At the HSE06+SOC level, hole carriers in CdIn4Sb4Se in R3m shows a thermopower at 600 K for a doping level of 1e+18 cm⁻³ of 8 μV K⁻¹.
At the DFT (r2SCAN) level, CrNi5Ir2 in Pbam shows an electric field gradient Vzz at Ir of -5.13 ×10²¹ V/m² and a (Vxx − Vyy)/Vzz at the Ir site of 0.88.
At the DD-RSH-CAM level, Na vacancy in Na2MgSi5O12 in P2/c (site 2e at 0 0.05 0.25) (remark: further charges may be stable) shows a (0/+1) CTL above the VBM of 2.10 eV and a (0/+1) CTL below the CBM of 7.34 eV.
At the GW (G0W0 from r2SCAN) level, Zr3Ni4Bi2Sb2 in I-42m shows a calculated smallest direct band-gap energy Eg,dir of 1.26 eV, a quasiparticle weight at the valence band maximum of 0.75, a quasiparticle weight at the conduction band minimum of 0.72, a calculated energy gap including spin-orbit interaction of 0.69 eV and a calculated lowest direct bandgap including spin-orbit interaction of 1.23 eV.
At the r2SCAN+SOC level, Ni9PdAl2 in P4/mmm shows an orbital moment per Pd atom (M ∥ c) of 0.028 Bohr magnetons.
At the DFT (r2SCAN) level, Sc2Pt2Zn15 in R-3m shows an electric field gradient Vzz at Pt of 3.62 ×10²¹ V/m² and a (Vxx − Vyy)/Vzz at the Pt site of 0.00.
According to DFT (r2SCAN), Ba6PdPtAu in P-31c has an electric field gradient Vzz at Pt of -1.26 ×10²¹ V/m², a (Vxx − Vyy)/Vzz at the Pt site of 0.00, an electric field gradient Vzz at Au of -1.29 ×10²¹ V/m² and a (Vxx − Vyy)/Vzz at the Au site of 0.00.
At the DFT (r2SCAN) level, the 197Au Mössbauer spectrum of Y4Pd3Au in Pmm2 shows a gold quadrupole splitting Δ of -2.10 mm/s, an electric field gradient Vzz at Au of -18.0 ×10²¹ V/m² and a (Vxx − Vyy)/Vzz at the Au site of 0.78.
According to DFT (r2SCAN), La2Mg4PdAu in Amm2 has an electric field gradient Vzz at Au of 29.5 ×10²¹ V/m² and a (Vxx − Vyy)/Vzz at the Au site of 0.29.
At the DFT (r2SCAN) level, CaMg6MnO8 in P4/mmm shows a lowest spin-wave speed c_min of 0.59 km/s.
According to r2SCAN with HSE06 band edges, a vanadium-on-strontium substitution in BaSr3F8 in Pm-3m (growth conditions giving the lowest defect formation energy) has an E_form at the VBM (q = -3) of 26.12 eV.
At the r2SCAN with HSE06 band edges level, a nitrogen-on-oxygen substitution in Ba3(BO3)P in P6_3/mmc (growth conditions giving the lowest defect formation energy) (remark: further charges may be stable) shows a formation energy with the Fermi level at midgap of 0.79 eV.